Calculated properties

## alpha-As2Te3, free-standing 2D crystal, 1L
r²SCAN+D3(BJ) results
ionization potential: 4.82 eV

## TiAlGa2O6 [R3, No. 146]
RPBE results
net moment: 0.10 μB per atom

## Ti2TaRuAl8 [Amm2], neutral Al vacancy (next to 6 Al, 2 Ru, 1 Ta and 3 Ti), 36-atom cell
DFT-PBE results
mean outward shift of the defect site's first shell of neighbours: -0.027 Å
largest shift of a host atom: 0.278 Å

## rock-salt BaS, (110) face, thickness t = 13.3 Å
DFT-PBE results
theoretical band gap: 1.91 eV
expt.: bulk BaS (rock salt, Fm-3m): band gap 3.78 eV (indirect)